First-principles data

formula  case  theory  remark  result
pristine ruthenium (0001) substrate  O atom (bonded to H and C, and to Ru of the surface) of intact adsorbed MeOH, coverage 0.99 per nm²  r²SCAN ΔSCF on r²SCAN+rVV10 geometries  not checked against measurements  core-level O 1s binding-energy shift (relative to O bonded to H and C in gaseous MeOH, after adding the adsorbate-free surface's work function) -0.95 eV; initial-state part of the O 1s shift (relative to O bonded to H and C in gaseous MeOH, after adding the adsorbate-free surface's work function) 2.54 eV; final-state (screening) part of the O 1s shift (relative to O bonded to H and C in gaseous MeOH, after adding the adsorbate-free surface's work function) -3.49 eV
CH3CH(CH3)NC(CH2)NCH(CH3)CH3(a) → CH3CH(CH3)NC(CH2)NC(CH3)CH3(a) + H(a) on NiSi(111)-Ni/Si  -  r²SCAN+rVV10//rev-vdW-DF2  not checked against measurements  reaction energy E_rxn, non-interacting separate adsorbates -0.17 eV
reaction MoHCp(CO)2* → MoH(CO)2* + (Cp)* on Mo(110)  -  r²SCAN+rVV10//rev-vdW-DF2  the same calculation in rev-vdW-DF2 missed its lab check; a lower path, on which other bonds change too, may exist; DFT didn't follow the whole path  activation energy (E_a) relative to the adsorbed reactant state 2.14 eV
low-density a-InGaZnO4 (ρ = 4.75 g/cm³)  O atom (bonded to 1 In, 1 Ga and 1 Zn at 1.83 to 2.10 Å), defect-free, quenched sample 4  LAK on r²SCAN geometries  such values missed their lab check; a learned potential made the glass  NQCC C_Q for ¹⁷O 5.08 MHz